Task: estimate the HSE06 result for the scandium-copper pair (Sc_Hf–Cuᵢ) in monoclinic HfO₂ (charge +1, spin 1/2, about C1 symmetry, nucleus: Sc with 7 O at 2.05 to 2.33 Å and 1 Cu at 2.51 Å, part of the defect, 2.51 Å from the atom with the most spin).
Answer: integrated spin magnetization in the atom's Voronoi volume -0.005 electrons, PAW-sphere p spin population of the atom -0.001 electrons and N_d↑ − N_d↓ in the atom's PAW sphere -0.004 electrons

Q: What does DD-PBE0 on HSE06 geometries give for the silicon self-interstitial (Siᵢ) in 4H-CSi [P6₃mc, no. 186] (4H polytype, charge +1, spin 1/2, about C1 symmetry, nucleus: Si with 4 C at 1.82 to 2.03 Å and 1 Si at 2.35 Å, 3.43 Å from the atom with the most spin) (remark: this charge is never the stable one; probably depends on the cell's size; sensitive to the k-mesh)?
A: The integrated spin magnetization in the atom's Voronoi volume is 0.066 electrons.